DFT results

r2SCAN+SOC predicts that TiRh2Si (space group I4/mmm, no. 139) (remark: doubtful: it includes the strain energy of another functional's geometry) has an E_form of -0.95 eV atom⁻¹.
r²SCAN predicts that C15 LaCo2 (space group Fd-3m) has an E_form of 0.08 eV atom⁻¹.
BLYP gives Ca2IrZn6 (space group P-3m1) (remark: doubtful: it includes the strain energy of another functional's geometry) an E_form of -0.41 eV atom⁻¹.
r2SCAN+SOC gives Ta2RuN3 (space group P-62m, no. 189) an E_form of -0.85 eV atom⁻¹.
rVV10 gives HfSe2 (space group R-3m) an E_form of -1.27 eV atom⁻¹.
GGA-PBEsol predicts that Rb4K2AsP (space group C2/m, no. 12) has an E_form of -0.24 eV atom⁻¹.
DFT-LDA gives Zr5In (space group Cmmm) (remark: doubtful: it includes the strain energy of another functional's geometry) an E_form of -0.16 eV atom⁻¹.
rev-vdW-DF2 gives a 2D sheet of WReS4 (space group Cm, no. 8) (1-layer slab) an E_form of -0.61 eV atom⁻¹.
GGA-PBEsol gives BaPtGa3 (space group I4mm) an E_form of -0.66 eV atom⁻¹.
PET-OMAD-S (machine-learned potential) predicts that Y2ScAu2 (space group P4/mbm, no. 127) has an E_form of -0.71 eV atom⁻¹.
optPBE-vdW predicts that HfZr4C4 (space group I4/m) (remark: doubtful: it includes the strain energy of another functional's geometry) has an E_form of -0.93 eV atom⁻¹.
HSE predicts that Rb2YScS4 (space group P-3m1, no. 164) has an E_form of -1.99 eV atom⁻¹.